First-principles data

formula, symmetry, method, result
tetragonal La4Mg, I4/mmm, r2SCAN, average QTAIM atomic volume of La 37.1 Å^3; average QTAIM atomic volume of Mg 30.8 Å^3
rhombohedral Zr2Ni14Si3, R-3m, r2SCAN, average QTAIM atomic volume of Zr 13.3 Å^3; average QTAIM atomic volume of Ni 11.7 Å^3; average QTAIM atomic volume of Si 10.5 Å^3
orthorhombic NiIrSi2, Pmc2_1, r2SCAN, average QTAIM atomic volume of Ni 12.2 Å^3; average QTAIM atomic volume of Ir 19.2 Å^3; average QTAIM atomic volume of Si 10.6 Å^3
monoclinic K2MgBr6, C2/m, r2SCAN+rVV10, average QTAIM atomic volume of K 21.4 Å^3; average QTAIM atomic volume of Mg 6.2 Å^3; average QTAIM atomic volume of Br 38.5 Å^3